crystal  symmetry  system  method  remark  result
Pd3Na(100) surface  I4/mmm  t_film = 5.9 Å  PBEsol  -  average nearest-neighbor distance 2.684 Å; vertical distance between the film's topmost and bottommost nuclei 5.033 Å; shortest interatomic distance d_min 2.574 Å
NbTaLi2O6(11-20) surface  R-3  t_film = 7.8 Å  PBE  doubtful: the cell's symmetry or starting geometry may have kept it from a lower structure  average nearest-neighbor distance 1.909 Å; vertical distance between the film's topmost and bottommost nuclei 7.153 Å; shortest interatomic distance d_min 1.778 Å
Pb2Pd(100) surface  I4/mcm  t_film = 10.5 Å  PBE  -  average nearest-neighbor distance 2.876 Å; vertical distance between the film's topmost and bottommost nuclei 9.278 Å; shortest interatomic distance d_min 2.831 Å
BiSb3Se2Te4  Cm  freestanding sheet, thickness 1 layer  PBE+D3(BJ)  -  average nearest-neighbor distance 2.981 Å; distance between the outermost atomic planes 7.152 Å; lattice constant a 4.188 Å; unit-cell parameter b 7.267 Å